Computed values

formula	space group	case	method	result
Zn₃Hf	P6₃/mmc	-	r²SCAN	volume per atom 15.6 Å^3/atom
ScYSeS	Pm	-	SCAN	DOS within ~0.4 eV of EF 0.388 states/eV per atom
Pd₂Pt	P3̄m1	(0001) in-plane biaxial strain of +2%	HSE12s	theoretical VBM–CBM gap 0.00 eV
Zr₂HfYN	P4/mmm	-	GGA-PBEsol	formation energy per atom -0.66 eV atom⁻¹